Calculated properties

NaAg2GeSi (space group I4mm, no. 107); GGA-PBEsol; density 5.811 g/cm³; mean distance to the nearest neighbour 2.608 Å; lattice constant a 4.364 Å; lattice constant c 10.19 Å; mean distance from the Na site to its 16 nearest neighbours 3.328 Å
CdHg3S4 (space group P-43m), -1.5% biaxial strain in the (110) plane; r²SCAN; density 6.824 g/cm³; mean distance to the nearest neighbour 2.544 Å; shortest distance from Hg to its first shell of neighbours 2.551 Å; longest distance from Hg to its first shell of neighbours 2.568 Å; strain normal to the (110) plane 1.645 %